When Mn diffusion along the Σ11 (332)[1-10] symmetric tilt grain boundary in fcc Cu is calculated with DFT-PBEsol (remark: the same calculation in r2SCAN missed its lab check; may depend on the cell's width), the Mn interstitial(cy) migration barrier along [11-3] is 1.50 eV.